When the reaction aniline → NHPh* + H* (by N-H scission) on hydroxylated wurtzite ZnO(0001), with 5.6 bridging OH per nm² (1.08 nm² cell) is calculated with ωB97M-V//r2SCAN+rVV10 (remark: r2SCAN+rVV10 missed its lab check on barriers; the polar slab has an unscreened field), the transition-state energy (relative to the separated reactants) is -1.14 eV.
We ran ωB97X-V on the gas-phase reaction of Ru(dmbd)(CO)₂ with NH₃ yielding RuH(dmbd)(NH₂)(CO)₂ via oxidative addition (dmbd: 2,3-dimethylbutadiene) (remark: a species has a lower, rearranged form) and found that its Hirshfeld charge on the Ru in the product is 0.28 e.
We ran HSE on interstitial oxygen in amorphous indium gallium zinc oxide (In:Ga:Zn = 3:1:1) (at a site where it rests at charge 0 as a peroxide ion, with O bonded to Ga at 1.95 Å, Zn at 2.14 Å, In at 2.30 Å, and O bonded to Zn at 2.09 Å, In at 2.26 Å, In at 2.43 Å) (remark: a learned potential made the glass; not checked against measurements, and a related check on crystals missed; one site in one model; includes a lasting rearrangement of the glass) and found that its transition level above valence band (0/-2) is 1.43 eV.
We ran PBE0-D3(BJ)//ωB97X-D3(BJ) on the gas-phase electron-impact dissociative ionization e + W(CO)₃(NH₃) → W(CO)₂(NH₃)⁺ + CO + 2e (remark: not checked against measurements) and found that its thermochemical threshold energy at 0 K is 9.54 eV.
When (2,4-dimethylpentadienyl)(ethylcyclopentadienyl)ruthenium adsorbed on a full inhibitor layer of trimethoxy(propyl)silane (bound by Si(nPr)(OMe)3 → SiC6H15O3* + ½ H2; 1.9 per nm²) on bare Ru(0001) (1.57 nm² cell, gas at 10 Pa) is calculated with transition-state theory on r2SCAN+rVV10 (remark: not checked against measurements; with estimated vibrations), the log10 of the equilibrium fractional coverage by the intact molecule, ignoring reactions (250 °C) is -8.5.
We ran r2SCAN ΔSCF on r2SCAN+rVV10 geometries on a Cl atom (in CHCl2HfO2; bonded to Hf; one of 2 alike) of the adsorbed product of the step O-HfCl3* + HCOOH → O-HfCl2(O2CH)* + HCl (earlier: HfCl4 binds at O-H and loses Cl as HCl) on α-cristobalite SiO2(101) with 4.9 single silanols per nm² (coverage 0.61 per nm²) (remark: its lab check passed, but had no case like this; the product may have lower forms) and found that its core-level Cl 2p3/2 binding energy (from the vacuum level of the adsorbate-free surface, calibrated to one measured line) is 204.79 eV.
When Ge on Ga's site next to O on N's site in wurtzite GaN (space group P63mc) (charge 0, atom: O with 3 Ga at 1.88 to 1.89 Å, part of the defect) is calculated with PBEsol ΔSCF on r2SCAN geometries (remark: such values missed their lab check), the core-level O 1s binding-energy shift (relative to O on N's site at charge +1) is -1.82 eV.
When an O atom (bonded to 1 Ga and 2 Zn; 3.10 Å from the defect) at an O vacancy (charge 0; the missing O was bonded to 1 Ga and 2 Zn; nearest metals Ga at 1.6 Å, Zn at 1.7 Å, Zn at 2.4 Å, Zn at 2.8 Å and Zn at 2.8 Å) in amorphous gallium zinc oxide with an atomic Ga:Zn ratio of 1:5 is calculated with r²SCAN (remark: not checked against measurements; a learned potential made the glass; with the core hole its sign may differ), the initial-state O 1s binding-energy shift (relative to its element's mean in the defect-free film) is -0.29 eV and the initial-state O 1s binding-energy shift (relative to the same atom without the defect) is 0.23 eV.
When gaseous RuCl(CO)4 (name: tetracarbonylchlororuthenium) is calculated with ωB97X-D3(BJ), the largest C-Ru-Cl angle is 164 degrees.
When an O atom (bonded to 2 Ga and 2 Zn at 1.85 to 2.43 Å) in non-crystalline In–Ga–Zn oxide with [In]:[Ga]:[Zn] = 1:3:6 (pristine, quenched model 4) is calculated with LAK on r2SCAN geometries (remark: such values missed their lab check; a learned potential made the glass), the quadrupole coupling C_Q of ¹⁷O is 3.44 MHz.
We ran r2SCAN+rVV10 on initially bare bixbyite Y2O3(111), after adsorbing 4.6 HCl per nm² (1.94 nm² cell) (remark: a rebuilt layer, which a real surface needn't reach; from a provisional projection) and found that its mean ICOHP of the intact back bonds to O before the modification (surface Y bonded to 1 Cl of the added atoms) is -3.78 eV and its mean ICOHP of the intact back bonds to O after the modification (surface Y bonded to 1 Cl of the added atoms) is -3.26 eV.
When the gas-phase reaction TiEt4 + H2S → TiEt3(SH) + C2H6 is calculated with transition-state theory on r2SCAN-D4//PBE0-D3(BJ) (remark: not checked against measurements; the barrier from the reactants' complex may be much higher), the log10 of the rate per molecule in s⁻¹ under 100 Pa of the co-reactant (200 °C) is -0.8, the log10 of the rate per molecule in s⁻¹ under 100 Pa of the co-reactant (300 °C) is -0.4 and the log10 of the rate per molecule in s⁻¹ under 100 Pa of the co-reactant (400 °C) is -0.2.
We ran a collision-limit estimate on ωB97M-V//PBE0-D3(BJ) with Lindemann falloff on the gas-phase reaction cyclo[CH2CH2CH2CH2CH2CH2] → cyclo[CH2CH2CH2CH2CH2CH] + H (remark: not checked against measurements) and found that its log10 of an upper bound on the rate constant in s⁻¹ (300 °C, in 100 Pa of N2) is -19.5.
When the gas-phase reaction AlH(CH3)Br → Al(CH3) + HBr is calculated with ωB97M-V//PBE0-D3(BJ) (remark: this method missed its lab check on main-group barriers), the activation enthalpy at 298 K (one step) is 281.0 kJ/mol.
When an isolated Li⁰–Ne⁰ atom pair (lowest-energy state found, with respect to the isolated atoms) is calculated with scalar-relativistic r2SCAN (remark: not checked against measurements), the interaction energy (2 Å apart) is 0.179 eV, the interaction energy (2.2 Å apart) is 0.133 eV, the interaction energy (2.4 Å apart) is 0.101 eV, the interaction energy (2.6 Å apart) is 0.075 eV and the interaction energy (2.8 Å apart) is 0.052 eV.
When the band of the O-H stretch of OH bonded to two Zn (the higher in wavenumber of 2 such; one mode per cell) on a-InGaZnO₄ surface at a coverage of 6.9 OH/nm² (slab model with a cell area of 1.2 nm²) is calculated with r2SCAN+rVV10 (remark: such values missed their lab check in r2SCAN+rVV10; one small patch, and a learned potential made the glass), the harmonic wavenumber is 3808 cm-1, the anharmonic wavenumber (Morse estimate) is 3620 cm-1 and the harmonic wavenumber with D in place of H is 2772 cm-1.
We ran ωB97M-V//PBE0-D3(BJ) in PySCF on the gas-phase reaction SiH3(NiPr2) → SiH4 + iPrN=CMe2 (remark: not checked against measurements) and found that its activation enthalpy at 298 K (one step) is 291.5 kJ/mol.
We ran r2SCAN+rVV10 on the Zr_Hf defect at the head-to-tail 90° (011) domain wall in Pca21 HfO₂ (one defect of charge 0 per 74 Å² of twin boundary, at (0.5, 0.5, 0) in the nonpolar parent cell, b and c swapped across the boundary by (a,c,b)) and found that its shortest bond of Zr (at its best place at the wall) is 2.02 Å, its Bader charge of Zr (at its best place at the wall) is 2.68 e, its shortest bond of Zr (in its preferred domain) is 2.03 Å and its Bader charge of Zr (in its preferred domain) is 2.69 e.
We ran RPBE//rev-vdW-DF2 on Pt3Si (space group C2/m) and found that its energy of formation is -0.51 eV per atom. As measured, Pt3Si (phase not stated) has a formation enthalpy of -211 kJ/mol (298 K).
When the reaction H2O(g) → OH* + H* (dissociative adsorption; OH goes to the Si atom and H to the C atom) at an atom of a step's edge and a top atom bonded to it (bare C and bare Si) on otherwise H-terminated 4H-SiC(0001) with bilayer steps (2.62 nm² simulation cell) is calculated with r2SCAN+rVV10 (remark: this method missed its lab check on barriers), the activation barrier (from the adsorbed state) is 0.29 eV, the transition-state energy (relative to the separated reactants) is -1.02 eV and the reverse barrier is 3.01 eV.
We ran r2SCAN+rVV10//rev-vdW-DF2 on the reaction SiF3N(CH3)2* → N(CH3)2* + SiF3* on Si-terminated TaSi2(10-12) (remark: not checked against measurements) and found that its reaction energy (each species adsorbed separately) is -0.70 eV.
We ran LAK on r2SCAN geometries on an O atom (bonded to 3 In; 2.62 Å from the defect) at an O vacancy (charge +2; the missing O was bonded to 4 In; nearest metals In at 2.2 Å, In at 2.3 Å, In at 2.3 Å, In at 2.7 Å and In at 3.6 Å) in amorphous-phase In₂O₃ (remark: such values missed their lab check; a learned potential made the glass; includes a lasting rearrangement of the glass) and found that its quadrupole coupling C_Q of ¹⁷O is 1.88 MHz.
When an O–H⁺ bonded proton at the (010)-plane 180° domain wall in Pca2₁ orthorhombic HfO₂ (opposite tetragonal-mode signs in the two domains, no polar-layer offset (locally Pbca), q = +1, defect at nonpolar parent coordinates (0.25, 0.75, 0.25), 3-coordinate O site, 53 Å² of DW per defect, DW motion with O crossing the cation plane) is calculated with PBEsol on r2SCAN+rVV10 geometries (remark: not checked against measurements), the barrier for the same area of wall without the defect is 0.806 eV.
When gaseous Mo(SiH2Cl)Cl3 is calculated with ωB97X-D3(BJ), the dipole moment is 1.39 D.
When gaseous Ga(acac) (name: (acetylacetonato)gallium) is calculated with ωB97M-V//ωB97X-D3(BJ), the C 2p share of the extra electron's orbital in the relaxed anion is 63 %, the O 2p share of the extra electron's orbital in the relaxed anion is 23 %, the H 1s share of the extra electron's orbital in the relaxed anion is 9 %, the share of the extra electron's orbital in the relaxed anion that lies outside the free atoms' occupied shells is 5 % and the root-mean-square radius of the extra electron's orbital in the relaxed anion is 2.1 Å.
When the gas-phase abstraction Rh(C2H4)2(acac) + OH → Rh(CH3C(O)CHC(CH2)O)(C2H4)2 + H2O (acac: acetylacetonate) is calculated with PW6B95-D3(BJ)//ωB97X-D3(BJ) (remark: the same calculation in ωB97M-V missed its lab check on activation energies), the activation enthalpy at 298 K (from separated reactants, doublet path) is -8.2 kJ/mol.
When B19 MoPt (geometry optimized at the r²SCAN level, axis convention b < a < c) is calculated with HSE, the product ρλ of resistivity and mean free path (constant mean free path, along a) is 9.55 ×10⁻¹⁶ Ω m², the product ρλ of resistivity and mean free path (constant mean free path, along b) is 7.92 ×10⁻¹⁶ Ω m², the product ρλ of resistivity and mean free path (constant mean free path, along c) is 25.2 ×10⁻¹⁶ Ω m² and the product ρλ of resistivity and mean free path (constant mean free path, from the conductivity's mean over directions) is 11.1 ×10⁻¹⁶ Ω m².
When the reaction TiNCl3* → TiCl3* + N* on N/Ti-terminated TiN(100) is calculated with harmonic transition-state theory on rev-vdW-DF2 (remark: this method missed its lab check on barriers), the log10 of the forward rate constant in s⁻¹ (200 °C) is -13.0, the log10 of the forward rate constant in s⁻¹ (300 °C) is -8.4, the log10 of the forward rate constant in s⁻¹ (400 °C) is -5.2 and the log10 of the backward rate constant in s⁻¹ (300 °C, per site at unit coverages) is 12.1.
When N on O's site in amorphous In-Ga oxide (In:Ga = 1:5) (at an O site originally bonded to Ga at 1.89 Å, Ga at 1.93 Å, Ga at 2.06 Å, Ga at 2.28 Å) is calculated with HSE06 (relaxed in HSE06) (remark: a learned potential made the glass; not checked against measurements, and a related check on crystals missed; one site in one model; includes a lasting rearrangement of the glass), the transition level below conduction band (+1/0) is 1.48 eV, the transition level above valence band (+1/-1) is 1.72 eV and the transition level above valence band (+1/0) is 1.68 eV.
We ran r2SCAN+rVV10 on the ligand transfer F* + SiCl4 → Cl* + SiFCl3, which hands Cl to a top Sn atom (originally bonded to 6 F) on (001) SnF₄ surface (in-plane supercell area: 1.65 nm2) and found that its Cl-Sn distance at the transition state (a bond that the reaction forms) is 2.51 Å, its Si-F distance at the transition state (a bond that the reaction forms) is 1.91 Å, its Si-Cl distance at the transition state (a bond that the reaction breaks) is 2.27 Å, its F-Sn distance at the transition state (a bond that the reaction breaks) is 2.08 Å and its lower bound on the transition state's imaginary frequency is 66 cm-1.
When gaseous Rh(hfac)(C2H4) (name: (ethylene)(hexafluoroacetylacetonato)rhodium) is calculated with ωB97M-V//ωB97X-D3(BJ), the Rh 4d share of the orbital emptied by vertical ionization is 88 %, the Rh 5s share of the orbital emptied by vertical ionization is 5 % and the root-mean-square radius of the orbital emptied by vertical ionization is 1.1 Å.
We ran HSE06 on r2SCAN+rVV10 geometries on vacancy-compensated antipolar Pbca-ZrO₂ (3.12 cation% La, 3.12 cation% Gd, 1.56% of O sites vacant) (no applied stress, one SQS realization with cell contents Zr₃₀LaGdO₆₃) (remark: not checked against measurements; 4f levels left out) and found that its highest filled level relative to the polar Pca21 phase's (aligned at the anions) is -0.09 eV and its lowest empty level relative to the polar Pca21 phase's (aligned at the anions) is 0.11 eV.